First-principles data

At the EAM (force field) level, Ni7PdPtCo3 (Fmmm) shows a lowest optical phonon at the zone centre (negative if imaginary) of 74.22 cm⁻¹.

At the MACE-MPA-0 (machine-learned potential) level, HfSiO4 (Cmmm) (+1.2% biaxial strain in the (010) plane) shows an energy relative to the unstrained cell of 6.161 meV/atom and a mean in-plane stress, positive in tension of 7.849 GPa.

According to r2SCAN+SOC, CoPdO2 delafossite (uniaxial [0001] strain of -2%) has a density of states within about 0.2 eV of the Fermi level of 0.115 states/eV per atom.

According to r2SCAN+rVV10, Pt2Hf2S3Se5 (P3m1) (at p = 4 GPa) has a calculated band gap of 0.00 eV.

At the MS-PBEl level, Co5IrSc6 (Cmmm) shows a density of states within about 0.4 eV of the Fermi level of 0.425 states/eV per atom, a spin polarisation near the Fermi level of 11.41 % and a largest spin moment on one atom of 0.944 μB.

According to DFT (PBEsol), Y3RuTl3Ge2 (P-62m) has a density of states within about 0.2 eV of the Fermi level of 0.383 states/eV per atom, a shear modulus (Hill average) of 45.24 GPa, a Young's modulus (Hill average) of 115.5 GPa, an elastic constant C11 of 139.2 GPa, an elastic constant C12 of 55.42 GPa and an elastic constant C13 of 64.36 GPa.

At the WC level, indium trihydride (R-3c) (at p = 10 GPa) shows a density of states within about 0.2 eV of the Fermi level of 0.043 states/eV per atom.

According to DFT (PBEsol), Ga3Co4Ti (Pmmm) (constrained to the MnCo4Ga3 lattice) has a density of states within about 0.2 eV of the Fermi level of 0.605 states/eV per atom, a spin polarisation near the Fermi level of 33.21 % and a largest spin moment on one atom of 0.370 μB.

At the r2SCAN+D3(BJ)+SOC level, W2VS5Te (P3m1) shows a density of states within about 0.2 eV of the Fermi level of 0.162 states/eV per atom, a largest spin moment on one atom of 0.981 μB and a largest orbital moment on one atom, in size of 0.004 μB.

At the r2SCAN meta-GGA level, a sheet of MoTe2 shows a lattice constant a of 3.486 Å, a lattice constant b of 6.343 Å, a mean distance to the nearest neighbour of 2.739 Å, a height between the outermost atoms of 4.102 Å, a shortest distance from Te to its first shell of neighbours of 2.696 Å and a longest distance from Te to its first shell of neighbours of 2.836 Å.

According to DFT (PBEsol), CuMnZrS4 (Imma) has a formation energy of -0.96 eV/atom.

According to DFT-LDA, KBrI6 (C2/m) has a hole mass (harmonic mean over directions) of 1.577 m_e.

According to DFT-LDA, Al4CoCdO8 (F-43m) (constrained to the CoCuAl4O8 lattice) has a largest spin moment on one atom of 2.318 μB.

At the DFT (PBEsol) level, Lu2RhCuGe4 (Amm2) shows a formation energy of -0.60 eV/atom.

According to r2SCAN+D3(BJ), IrAgCuBr6 (R3) (+1.2% isotropic strain within the (0001) plane) has a net magnetic moment of 0.11 μB/atom.

At the r2SCAN meta-GGA level, MnTi6Sb2 (P-62m) (remark: doubtful: it includes the strain energy of another functional's geometry) shows a formation energy of -0.36 eV/atom.